According to DD-r2SCAN, substitutional Ca on the Zr site in baddeleyite (zirconium(IV) oxide) (total magnetic moment 1 μB for q = -1 and 0 μB for q = -2) (remark: one charge is never the lowest (negative U); such barriers missed their lab check, and real ones can be far lower) has an electron capture barrier Eb (classical, CCD, initial charge state q = -1) of 2.26 eV.

At the r2SCAN level, an O monovacancy in hafnium(IV) oxide in Pca2₁ (O site, CN = 4 (Hf), d_avg = 2.18 Å, M = 1 μB (q = -1), 0 μB (q = -2)) (remark: such barriers missed their lab check, and real ones can be far lower) shows an electron capture barrier Eb (classical, CCD, initial charge state q = -1) of 0.07 eV and an Eb (Marcus), electron capture, q = -1 of 0.07 eV.